DFT results

Calculations on Sc3GaO6 (R3, No. 146) with HSEsol (remark: doubtful: it includes the strain energy of another functional's geometry) yield an energy relative to the composition-weighted average of Ga2O3 and Sc2O3 in their R-3 forms of 15.88 meV per atom.